orthorhombic TiTaMo6 in Amm2, #38 by SevenNet-0 (machine-learned potential) => polycrystalline shear modulus in the Voigt-Reuss-Hill approximation 35.13 GPa, modulus of elasticity (Hill average) 100.1 GPa, Hill-averaged Poisson ratio 0.424, polycrystalline longitudinal sound velocity 5.085 km s⁻¹, transverse wave speed cT in a polycrystalline solid 1.846 km s⁻¹, Debye temperature from elastic constants 246.7 K
tetragonal In4GaP5 in I-4, #82, [100] axis strained uniaxially by -1.5% by MACE-MPA-0 (machine-learned potential) => strain energy per atom 1.130 meV atom⁻¹, uniaxial stress σ (positive in tension) -0.944 GPa
tetragonal CuGaSn in P4/nmm, #129 by DFT (LDA) => average volume per atom 18.3 Å³ per atom
tetragonal CuNiSn4 in P4/mmm, #123 by BEEF-vdW => average DOS within approximately ±0.2 eV of the Fermi level 0.390 states/eV per atom
ScAlN2 in P3m1, at 2.5 GPa by PET-OMat-S (machine-learned potential) => average volume per atom 12.4 Å³ per atom
rhombohedral Na2CaGeCl6 in R3, #146, under biaxial strain of -0.75% in the (0001) plane by DFT (r2SCAN) => strain perpendicular to the (0001) plane 0.867 %
monoclinic Na2HgSiS3Te in Cm, #8 by DFT (PBEsol) => average volume per atom 24.9 Å³ per atom
tetragonal Hg4ZnS5 in I-4m2, #119 by DFT (r2SCAN) => lowest Γ-point phonon frequency excluding acoustic modes (imaginary reported as negative) 13.81 1/cm
tetragonal K4OI2 in I4/mmm, #139 by DFT (r2SCAN) => average volume per atom 34.8 Å³ per atom
monoclinic In2AlGaTe4 in C2, #5 by hybrid DFT (HSE06) => calculated VBM–CBM gap 0.00 eV
trigonal KIrSe2 in P-3m1, #164 by DFT (r2SCAN) => hole conductivity effective mass (directional harmonic mean) 0.950 mₑ
rhombohedral YAuO2 in R-3m, #166 by DFT (r2SCAN) => static dielectric constant 11.1
monoclinic Sr2GeO4 in P21/m, #11, 2 GPa by rigid-ion Morse (force field) => average volume per atom 16.0 Å³ per atom
BaLi2AgZn in I4mm by AM05 => average DOS within approximately ±0.2 eV of the Fermi level 0.538 states/eV per atom
hexagonal MnIn in P6/mmm, #191, uniaxial [11-20] strain of +2%, laterally clamped by DFT (PBEsol) (remark: without LO-TO splitting) => highest-frequency Γ mode without LO–TO splitting 247 1/cm
Y2OsAgC in P4/mmm by HISS (remark: without LO-TO splitting) => highest-frequency Γ mode without LO–TO splitting 802 1/cm